DFT results

LaC3O6H3 (R3m) by DFT (r2SCAN) => density 3.283 g/cm³, mean distance to the nearest neighbour 1.281 Å, lattice constant a 10.73 Å, lattice constant c 4.171 Å, mean distance from the La site to its 9 nearest neighbours 2.583 Å
tetragonal ZnVSc<sub>2</sub>N (P4/mmm) by DFT (r2SCAN) => density 4.759 g/cm³, mean distance to the nearest neighbour 2.259 Å, lattice constant a 4.435 Å, lattice constant c 3.908 Å, mean distance from the V site to its 2 nearest neighbours 1.954 Å
orthorhombic NaYSSe (Cmmm) by hybrid DFT (HSE06) => density 3.867 g/cm³, mean distance to the nearest neighbour 2.735 Å, lattice constant a 9.192 Å, lattice constant b 10.43 Å, lattice constant c 3.996 Å, mean distance from the Na site to its 4 nearest neighbours 2.868 Å
HgIn2Te2Se2 (P2) by hybrid DFT (HSE06) => density 6.070 g/cm³, mean distance to the nearest neighbour 2.684 Å, lattice constant a 6.106 Å, lattice constant b 5.988 Å, lattice constant c 6.315 Å, β of the conventional cell 92.29 °
cubic BiLi<sub>12</sub>Sb<sub>3</sub> (Pm-3m) by DFT (PBEsol) => density 3.924 g/cm³, mean distance to the nearest neighbour 2.815 Å, lattice constant a 6.528 Å, mean distance from Sb to its 8 nearest neighbours 2.819 Å, mean distance from Bi to its 8 nearest neighbours 2.852 Å
rhombohedral Zr<sub>3</sub>ON (R-3) by DFT (r2SCAN) => density 6.992 g/cm³, mean distance to the nearest neighbour 2.251 Å, lattice constant a 5.641 Å, lattice constant c 15.70 Å, mean distance from the O site to its 6 nearest neighbours 2.307 Å
orthorhombic Y<sub>4</sub>AsTe<sub>3</sub> (Cmmm) by DFT (PBEsol) => density 6.221 g/cm³, mean distance to the nearest neighbour 2.914 Å, lattice constant a 8.585 Å, lattice constant b 12.03 Å, lattice constant c 4.205 Å, mean distance from the Y site to its 6 nearest neighbours 3.010 Å
rhombohedral SnBaSc<sub>2</sub>O<sub>6</sub> (R3) by DFT (r2SCAN) => density 5.479 g/cm³, mean distance to the nearest neighbour 2.113 Å, lattice constant a 5.587 Å, lattice constant c 14.87 Å, mean distance from the Ba site to its 6 nearest neighbours 2.742 Å
Rb5NaSOTe (P4mm) by hybrid DFT (HSE06) => density 2.721 g/cm³, mean distance to the nearest neighbour 2.833 Å, lattice constant a 5.853 Å, lattice constant c 11.15 Å, mean distance from O to its nearest neighbour 2.146 Å, mean distance from S to its nearest neighbour 2.569 Å
rhombohedral Cd<sub>3</sub>BeTe<sub>3</sub>Se (R3m) by hybrid DFT (HSE06) => density 5.586 g/cm³, mean distance to the nearest neighbour 2.517 Å, lattice constant a 8.825 Å, lattice constant c 10.69 Å, mean distance from Se to its nearest neighbour 2.279 Å, mean distance from Te to its nearest neighbour 2.489 Å
tetragonal Cd<sub>4</sub>CsP<sub>3</sub> (P4/mmm) by DFT (PBEsol) => density 5.574 g/cm³, mean distance to the nearest neighbour 2.770 Å, lattice constant a 4.384 Å, lattice constant c 10.47 Å, mean distance from the Cd site to its 9 nearest neighbours 2.950 Å
tetragonal SnCl<sub>4</sub> (I-42m) by HSE06+D3 => density 2.515 g/cm³, mean distance to the nearest neighbour 2.290 Å, lattice constant a 5.611 Å, lattice constant c 10.93 Å, mean distance from the Sn site to its 4 nearest neighbours 2.290 Å
tetragonal AgTa (P4/mmm) by DFT (r2SCAN) => density 13.88 g/cm³, mean distance to the nearest neighbour 2.825 Å, lattice constant a 2.825 Å, lattice constant c 4.331 Å, mean distance from the Ag site to its 12 nearest neighbours 2.906 Å
HRhTe2 (Pmn21) by r²SCAN+D3(BJ) => density 6.774 g/cm³, mean distance to the nearest neighbour 2.155 Å, lattice constant a 3.956 Å, lattice constant b 8.552 Å, lattice constant c 5.204 Å, mean distance from the Te site to its first shell of neighbours 2.467 Å
triclinic In<sub>3</sub>LuO<sub>4</sub>F<sub>4</sub> (P1) by DFT (r2SCAN) => density 7.121 g/cm³, mean distance to the nearest neighbour 2.152 Å, lattice constant a 5.256 Å, lattice constant b 5.387 Å, lattice constant c 5.482 Å, mean distance from In to its 7 nearest neighbours 2.229 Å
NaFeO6Br (P312) by hybrid DFT (HSE06) => density 4.034 g/cm³, mean distance to the nearest neighbour 1.853 Å, lattice constant a 4.804 Å, lattice constant c 5.247 Å, mean distance from the Br site to its 6 nearest neighbours 1.770 Å
orthorhombic Ge<sub>3</sub>Se<sub>4</sub> (Pbam) by DFT (PBEsol) => density 5.362 g/cm³, mean distance to the nearest neighbour 2.541 Å, lattice constant a 7.778 Å, lattice constant b 11.27 Å, lattice constant c 3.773 Å, mean distance from the Ge site to its first shell of neighbours 2.847 Å
tetragonal SnIn<sub>2</sub>S (I-42d) by DFT (r2SCAN) => density 5.085 g/cm³, mean distance to the nearest neighbour 2.694 Å, lattice constant a 6.233 Å, lattice constant c 12.79 Å, mean distance from the S site to its 4 nearest neighbours 2.665 Å
orthorhombic Pd<sub>2</sub>MgCaO<sub>6</sub> (Amm2) by hybrid DFT (HSE06) => density 5.905 g/cm³, mean distance to the nearest neighbour 2.017 Å, lattice constant a 7.196 Å, lattice constant b 3.023 Å, lattice constant c 9.650 Å, mean distance from the Mg site to its 8 nearest neighbours 2.305 Å
Pb2Zn2Se3Te (Cm) by DFT (r2SCAN) => density 6.515 g/cm³, mean distance to the nearest neighbour 2.593 Å, lattice constant a 15.53 Å, lattice constant b 4.175 Å, lattice constant c 7.235 Å, β of the conventional cell 98.76 °
PbBi2SnO6 (R3) by DFT (r2SCAN) => density 8.868 g/cm³, mean distance to the nearest neighbour 2.172 Å, lattice constant a 6.036 Å, lattice constant c 14.95 Å, mean distance from the Sn site to its 3 nearest neighbours 2.064 Å
monoclinic Ta<sub>4</sub>SrBaO<sub>12</sub> (P2/m) by hybrid DFT (HSE06) => density 7.726 g/cm³, mean distance to the nearest neighbour 2.001 Å, lattice constant a 5.954 Å, lattice constant b 3.893 Å, lattice constant c 10.58 Å, β of the conventional cell 90.66 °
cubic ScAgCsFrCl<sub>6</sub> (F-43m) by DFT (r2SCAN) => density 4.137 g/cm³, mean distance to the nearest neighbour 2.768 Å, lattice constant a 10.50 Å, mean distance from the Sc site to its 6 nearest neighbours 2.500 Å
Pb2Te5 (C2/m) by DFT (r2SCAN) => density 6.494 g/cm³, mean distance to the nearest neighbour 2.909 Å, lattice constant a 14.88 Å, lattice constant b 4.396 Å, lattice constant c 9.928 Å, β of the conventional cell 124.0 °